| formula | case | theory | remark | result |
|---|---|---|---|---|
| α-cristobalite SiO2(101) with 4.9 single silanols per nm² | C atom (in C3H7ClSi; bonded to 2 H and 2 C) of the adsorbed product of the step O-Si(nPr)Cl2* + H → O-Si(nPr)Cl* + HCl (earlier: Si(nPr)Cl3 binds at O-H and loses Cl as HCl), coverage 0.61 per nm² | PBEsol ΔSCF on r²SCAN+rVV10 geometries | its lab check passed, but had no case like this; the product may have lower forms | core-level C 1s binding energy (from the vacuum level of the adsorbate-free surface, calibrated to one measured line) 290.38 eV |
| pristine Ru(0001) | C atom (bonded to 3 H and C; one of 2 alike) of intact adsorbed iPrOH, coverage 0.99 per nm² | RPBE ΔSCF on r²SCAN+rVV10 geometries | - | core-level C 1s binding energy (from the Fermi level, calibrated to one measured line) 284.66 eV |
| (110) surface of molybdenum with a 2×1 superstructure of oxygen in threefold hollows at half-monolayer coverage | C atom (bonded to 3 H and C; one of 2 alike) of intact adsorbed acetone, coverage 0.89 per nm² | PBEsol ΔSCF on r²SCAN+rVV10 geometries | - | core-level C 1s binding energy (from the Fermi level, calibrated to one measured line) 285.29 eV |
| bare m-HfO2(-111) surface | C atom (bonded to 3 H and C; 2.3 Å above the adsorbate-free surface's top heavy atom) of intact adsorbed AlEt3, coverage 0.76 per nm² | HSE06 ΔSCF on r²SCAN+rVV10 geometries | its lab check passed, but had no case like this | core-level C 1s binding energy (from the vacuum level of the adsorbate-free surface, calibrated to one measured line) 289.32 eV |